First-principles data

Formula, System, Method, Remark, Result
O vacancy with Mg in place of Hf beside it near the interface of amorphous HfO2 on amorphous SiO2, "0.3 Å deep in a-HfO2, measured from interface 1", HISS, one site in one model; a metastable level in HSE06; the same calculation in HSE06 missed its lab check, "E(-1/-2) − EV, with EV of amorphous HfO2 4.23 eV"
interstitial O atom in the vicinity of the a-HfO2/a-Al2O3 interface, "on the a-Al2O3 side, 5.1 Å from interface 2, bonds: 2 O at charge +2, 3 Al at charge -2", HISS, one site in one model; the defect moves or rebonds away from this site; its depth differs with its charge; the same calculation in HSE06 missed its lab check, "E(+2/0) − EV, with EV of amorphous HfO2 1.21 eV"